Computed values

Formula & Symmetry & Functional & Result \\
\hline
tetragonal V2MoFe & P4/mmm, no. 123 & r2SCAN meta-GGA & states at the Fermi level 0.62 per eV per atom \\
tetragonal BaNiS2 & P4/nmm, no. 129 & r2SCAN meta-GGA & plasma frequency 1.46 eV; rms Fermi velocity 2.43 ×10⁵ m/s; resistivity times mean free path 60.1 ×10⁻¹⁶ Ω m²; lowest plasma frequency 0.85 eV; highest plasma frequency 1.68 eV; resistivity times mean free path along best axis 47.9 ×10⁻¹⁶ Ω m² \\
orthorhombic Ba2Sb2O5 & Pnma, no. 62 & r2SCAN meta-GGA & nearest neighbours (Sb–O) 1.93 Å; nearest neighbours (Ba–O) 2.67 Å \\
triclinic C7H9N2O4P & P-1, no. 2 & r2SCAN+rVV10 & electron mass (along a) 2.2 m_e; electron mass (at 10° from [01−1]) 16 m_e; electron mass (at 19° from [011]) 28 m_e \\
orthorhombic Y2InNpO8 & Cmmm, no. 65 & r2SCAN with spin–orbit coupling & valence spin splitting 0.00 meV; valence spin splitting coefficient α 0.00 eV Å; conduction spin splitting 0.00 meV; conduction spin splitting coefficient α 0.00 eV Å \\
monoclinic MnS3O9 & Cc, no. 9 & r2SCAN+U & nearest neighbours (S–O) 1.42 Å; nearest neighbours (Mn–O) 2.11 Å \\
hexagonal Zr5Sb3N & P6_3/mcm, no. 193 & r2SCAN meta-GGA & volume 20 Å³ per atom \\
hexagonal Zr5Sn3Sb & P6_3/mcm, no. 193 & r2SCAN meta-GGA & absorption of a small sphere in water (400 to 700 nm) 13 μm²/μm³; absorption of a small sphere in water (700 to 1350 nm) 5.1 μm²/μm³ \\
orthorhombic CuAg2Au2Zn & Pmc2_1, no. 26 & r2SCAN meta-GGA & nearest neighbours (Au–Zn) 2.59 Å; nearest neighbours (Cu–Au) 2.68 Å; nearest neighbours (Cu–Ag) 2.76 Å; nearest neighbours (Ag–Ag) 2.83 Å \\
Ni6CuB2 & Immm & r2SCAN meta-GGA & computed band gap 0.0 eV \\
tetragonal BaInBi2 & P4/nmm, no. 129 & r2SCAN+rVV10 & mean Bader charge (Ba) 1.24 e; mean Bader charge (In) 0.05 e; mean Bader charge (Bi) -0.64 e \\
EuFe2Si2 & I4/mmm & r2SCAN meta-GGA & electrons per atom (filled shells, Eu 5d) 2.1; band centre from the Fermi level (filled shells, Eu 5d) -3.45 eV; electrons per atom (filled shells, Eu 4f) 6.7; band centre from the Fermi level (filled shells, Eu 4f) -0.32 eV; electrons per atom (filled shells, Fe 3d) 6.7; band centre from the Fermi level (filled shells, Fe 3d) -2.68 eV \\